Simulation summary

Within strained cells' levels (r²SCAN, without spin-orbit coupling), In4Se3 (Pnnm) (temperature: 600, bands: hse06, carriers: electrons, doping: 19) is found to have an electron DP constant of 2.1 eV.

Within DD-r²SCANH with spin-orbit coupling, GeBrCl (R3m) is found to have an excess of the smallest direct bandgap over the fundamental bandgap at the DD-r2SCANH level of 0.21 eV.

Within r2SCAN meta-GGA, trigonal K2NiZn6 (P321) is found to have a mass per unit volume of 3.77 g/cc, an E_hull (compound itself excluded from the hull) of 56 meV/atom, a cohesion energy of 1.76 eV per atom and a DOS at EF of 0.42 per eV per atom.

As measured, As2CdSn (I-42d) has a formation enthalpy of -60.7 kJ/mol. Within HSE06 hybrid DFT, chalcopyrite As2CdSn (I-42d) is found to have a ΔHf of -0.19 eV per atom.

Within r2SCAN meta-GGA, A15 Mo3Pt (Pm-3n) is found to have a magnetic moment of 0.00 Bohr magnetons per atom.

Within r2SCAN meta-GGA, MnFe3 (Fm-3m) is found to have a mass per unit volume of 7.37 g/cc, an E_hull (compound itself excluded from the hull) of 119 meV/atom, a cohesion energy of 4.19 eV per atom and a DOS at EF of 0.85 per eV per atom.

When SZn (F-43m) is measured, the thermal conductivity is 0.27 W/(cm K) (cubic, 300 K). sphalerite (SZn) (temperature: 300) was studied in Boltzmann equation in r²SCAN, where its average lattice thermal conductivity at 300 K (r2SCAN) equals 36.0 W/(m K), its minimum over directions of the lattice thermal conductivity κl at 300 K from r2SCAN Boltzmann transport equals 35.96 W/(m K), its κL,max/κL,min at 300 K (r2SCAN, BTE) equals 1.00, its mean fractional phonon linewidth at T = 300 K from r²SCAN Boltzmann transport calculations equals 1.79 % and its r2SCAN BTE coherent share of κ_lat at 300 K equals 1.07 %.

orthorhombic Cu2KTe4V (Ama2) (temperature: 600, bands: hse06, carriers: holes, doping: 19) was studied in AMSET without the carriers' screening of phonons (r²SCAN's bands fitted to HSE06's, with spin-orbit coupling), where its thermoelectric power from AMSET for 10¹⁹ holes/cm³ at 600 K equals 417 μV K⁻¹, its AMSET-calculated p-type power factor maximized over carrier concentration at 600 K equals 6.9 μW/(cm K²), its maximum p-type power factor along the best axis at 600 K from AMSET equals 10.3 μW/(cm K²), its thermoelectric power factor (PF) anisotropy ratio, best/worst axis, with hole doping optimized for the best axis (AMSET, T = 600 K) equals 2.1 and its p-type zT_max at 600 K for an assumed κ_lat equals 0.34.